{"formula": "NiSi (nickel monosilicide)", "sg": "Pnma", "case": "bound He–vacancy pair, with the vacancy on the Si site,, He coordinated by 6 Ni and 4 Si", "xc": "RPBE on rescaled r2SCAN geometries", "remark": "not checked against measurements", "interstitial He–vacancy binding energy without zero-point correction (positive = attractive) [eV]": 2.28, "vacancy trap binding energy for the helium interstitial (attraction positive, r2SCAN ZPVE included) [eV]": 2.33}